First-principles data

With rVV10, we obtain for MoSe2Te6W3 (space group Pm) a near-Fermi-level density of states (DOS, window half-width ≈ 0.4 eV) of 0.293 states/eV per atom.
With r2SCAN, we obtain for AlCuSe4Si (space group Aem2) a near-Fermi-level density of states (DOS, window half-width ≈ 0.4 eV) of 0.188 states/eV per atom.
Calculations on Al3NiRu2 (space group Pmmm) (+2.25% [100] uniaxial strain, lateral dimensions fixed) with PBEsol yield a near-Fermi-level density of states (DOS, window half-width ≈ 0.4 eV) of 0.381 states/eV per atom.
With r2SCAN+rVV10, we obtain for C5Ge3Si4Sn4 (space group Pm) (-2.25% (100) biaxial strain, out-of-plane dimension fixed) a near-Fermi-level density of states (DOS, window half-width ≈ 0.4 eV) of 0.127 states/eV per atom.
Calculations on GeSi7VW3 (space group Cm) with optB88-vdW yield a near-Fermi-level density of states (DOS, window half-width ≈ 0.4 eV) of 0.252 states/eV per atom.
Calculations on W5MoN6 (space group P3m1) (+3.38% shear strain between [0001] and [1-100]) with PBEsol yield a near-Fermi-level density of states (DOS, window half-width ≈ 0.4 eV) of 0.658 states/eV per atom, an energy relative to the unstrained structure of 2.292 meV atom⁻¹ and a shear stress of 1.912 GPa.
Calculations on hollandite O8RbRu4 with PBEsol yield a near-Fermi-level density of states (DOS, window half-width ≈ 0.4 eV) of 0.639 states/eV per atom.
Calculations on MoS6W (space group Pmma) with PBE yield a near-Fermi-level density of states (DOS, window half-width ≈ 0.4 eV) of 0.281 states/eV per atom.
Calculations on HfNb2TiO8 (space group Pm) (at 8 GPa) with PBEsol yield a near-Fermi-level density of states (DOS, window half-width ≈ 0.4 eV) of 0.435 states/eV per atom.
Calculations on CrO6VW (space group P-421m) (biaxially strained by +2.4% in the (001) plane) with PBE yield a near-Fermi-level density of states (DOS, window half-width ≈ 0.4 eV) of 0.306 states/eV per atom, a spin polarization ratio near the Fermi energy of 52.08 % and a maximum local spin moment of 2.344 Bohr magnetons.
With PBE, we obtain for Ca3Ge8La (space group P-4m2) (biaxially strained by -0.5% in the (100) plane) a near-Fermi-level density of states (DOS, window half-width ≈ 0.4 eV) of 0.332 states/eV per atom, an energy relative to the unstrained structure of 0.447 meV atom⁻¹ and an average of the two in-plane principal stresses (tension taken as positive) of -0.510 GPa.
Calculations on GeNi2SiTi2 (space group P21/m) (+1% (010) biaxial strain, out-of-plane dimension fixed) with PBEsol (remark: doubtful: the average over energy may be far from the value at the Fermi level itself, and can even change the other way) yield a near-Fermi-level density of states (DOS, window half-width ≈ 0.4 eV) of 0.553 states/eV per atom.